Within VASP (PBE, initial state), a −1% strained surface of H2N–Si–CH2–Si–OCH3 dimers is found to have an oxygen 1s binding-energy shift ΔE_B of 0.24 eV and a Si 2p XPS shift of the left-hand atom of 0.05 eV.